Crystal	Space group	System	Theory	Ionisation energy [eV]
trigonal Sn3Te2Se	#164	(10-12) surface plane	r²SCAN	4.2